DFT results

Calculations on Sr2FeRuO6 (space group No. 87) with r2SCAN+U yield a calculated minimum direct band gap of 1.38 eV. Calculations on HgTa2O6 (space group No. 162) with HSE06 yield a calculated minimum direct band gap of 3.86 eV, a mass density of 9.20 g cm⁻³ and an energy above the convex hull of competing phases of 41 meV per atom. Calculations on K2CuCl2F2 (space group Cmce) with r2SCAN+rVV10 (remark: the magnetic order is undecided) yield a net spin moment of 0.14 μ_B/atom. With r2SCAN, we obtain for SrHgSn (space group No. 186) a shear modulus of elasticity of 23 GPa and an elastic modulus (E) of 57 GPa. With r2SCAN+rVV10, we obtain for BiAl2AsO6 (space group P-3) a net spin moment of 0.00 μ_B/atom. Calculations on smithsonite (ZnCO3) (space group No. 167) with r2SCAN yield a net spin moment of 0.00 μ_B/atom. Calculations on Fe3SbAs2O12 (space group No. 109) (transition: Néel) with r2SCAN+U fit to orders, Monte Carlo yield a Néel temperature T_N from a fit to the energies of magnetic orderings of 138 K. Calculations on PbTaO4 (space group No. 122) with r2SCAN+rVV10 yield a net spin moment of 0.00 μ_B/atom.